compound  space group  system  method  remark  result
AcBbA BcCaB to AcBbA CaAbC sliding transition in a bilayer of α-In2Se3-type Ga2Te3 with the fourfold sides facing  -  sites labeled bottom to top, uppercase for anions and lowercase for cations  optB86b-vdW  not checked against measurements; rough, as the gap is nearly or fully closed; a layer's own planes slip at some shifts, so it may keep its form only by symmetry; sensitive to the choice of valence shells  energy per unit area required to separate the layers 19.05 meV Å⁻²
HfZrO4 (HZO)  Pc  sulfur-for-oxygen substitution (S_O), O site, CN = 2 Hf + 1 Zr, ⟨d⟩ = 2.11 Å, M = 1 μB (q = +3) and 0 μB (q = +2), metastable geometry for q = +2  HISS  one charge is never the lowest (negative U); this method missed its lab check  (3+/2+) thermodynamic transition level above the valence band edge 1.29 eV; (3+/2+) thermodynamic transition level below the conduction band edge 5.21 eV
reconstructed clean β-Si3N4(0001)  -  one impact of a neutral 35 eV Ar atom, normal incidence, aimed 0.1 Å from the highest atom (N), path passing 0.10 Å from N at the top and 1.47 Å from Si 0.6 Å below the top, slab at 0 K, depth below the host's highest atom (negative above)  r2SCAN molecular dynamics  the slab is thin for this impact; one trajectory, not a mean  projectile depth d(t = 32.8 fs) -0.18 angstrom; projectile depth d(t = 47.2 fs) 0.43 angstrom; projectile depth d(t = 109.6 fs) 0.61 angstrom; projectile depth d(t = 154.6 fs) -0.32 angstrom; projectile depth d(t = 216 fs) -1.94 angstrom; projectile depth d(t = 254.7 fs) -3.06 angstrom
surface reaction CH3CH2C* → CH3CHC* + H* on aluminum-terminated D023-ZrAl3(110)  -  -  r2SCAN+rVV10//rev-vdW-DF2  the same calculation in rev-vdW-DF2 missed its lab check  activation energy from the adsorbed reactant 0.61 eV
a-HfO2 on monolayer MoS2  -  S atom (bonded to 3 Mo at 2.39 to 2.40 Å; 2.9 Å from the defect's centre; 1.5 Å into the monolayer MoS2 from the interface) at an O vacancy (charge +2; 1.1 Å into the amorphous HfO2 from the interface) in a stack  HSE06 ΔSCF on HSE06+D3(BJ) geometries  atoms' shifts narrowly missed their lab check; one small model of the interface; the defect has rebonded away from its first site  S 2p core-level binding energy shift, referenced to the mean line inside monolayer MoS2 without the defect 0.17 eV
Si2Cl6* → SiCl2SiCl3* + Cl* elementary reaction on Si-terminated PtSi ((011) facet, axes b < a < c) with an F precoverage of 5.1 per nm²  -  simulation cell of 1.58 nm² in the surface plane  harmonic transition-state theory on r2SCAN+rVV10//rev-vdW-DF2  the same calculation in rev-vdW-DF2 missed its lab check on clean surfaces' barriers; the layer rearranges into a higher form than its reference, and a lower one may exist; may be too fast, as any rise to the separated fragments isn't counted  log10(k_f/s⁻¹) at 200 °C -20.0; log10(k_f/s⁻¹) at 300 °C -14.4; log10(k_f/s⁻¹) at 400 °C -10.5; log10 of the reactive uptake coefficient at 300 °C, excluding site blocking by the layer -27.2
TaN  Fm-3m  free-standing 0.64 nm thick (111) film, 5 atomic layers, both faces Ta-terminated  PBEsol on rescaled r2SCAN geometries  -  g(E_F), electronic density of states per atom at the Fermi level 0.420 states/(eV atom)
Os (osmium)  P63/mmc  isolated 0.65 nm thick (0001) slab, 3-atomic-layer slab, ordered Cl adsorption on the top side at a coverage of 7.7 × 10¹⁴ atoms/cm²  RPBE on rescaled r2SCAN geometries  -  N(E_F) per atom of the conductor 0.680 states/(eV atom)